Computed values

- low-density a-InGaZnO4 (ρ = 5.24 g/cm³), O atom (of those within 4 Å) whose 1s level changes most at an O vacancy (charge +2): LAK with a full core hole on r2SCAN geometries (remark: such values missed their lab check; a learned potential made the glass; some sites aren't minima in HSE06; most sites include a lasting rearrangement of the glass) per-atom defect-induced shift of the O K-edge centroid, averaged over the 3 O sites coordinated by 2 In, 1 Ga and 1 Zn -0.27 eV, mean O K-edge XAS centroid shift for the 4 sites bonded to 2 In and 1 Zn, relative to the same atom in the defect-free structure -0.17 eV, mean O K-edge XAS centroid shift for the 3 sites bonded to 2 In and 2 Zn, relative to the same atom in the defect-free structure -0.16 eV, per-atom defect-induced shift of the O K-edge centroid, averaged over the 5 O sites coordinated by 1 In, 1 Ga and 1 Zn -0.19 eV
- amorphous In-Ga oxide (In:Ga = 1:1), hydroxyl's O at interstitial H (charge +1): r2SCAN with half a core hole (remark: such values missed their lab check; a learned potential made the glass; some sites include a lasting rearrangement of the glass) O K-edge XAS center-of-mass shift vs. the same atom with no defect (avg. of 32 sites) 1.47 eV, O K-edge absorption centroid shift relative to the same atom without the defect, minimum over 32 sites 1.09 eV, shift in the centre of gravity of the O K-edge absorption with respect to the same atom in the absence of the defect, maximum across 32 sites 1.90 eV, variability (1 SD) of the shift in the intensity-weighted mean energy of the O K-edge absorption across 32 sites 0.23 eV, ΔE_centroid(O K-edge), defect minus pristine at the same atom, mean of 5 sites bonded to 2 In 1.44 eV, mean O K-edge XAS centroid shift for the 9 sites bonded to 2 In and 1 Ga, relative to the same atom in the defect-free structure 1.44 eV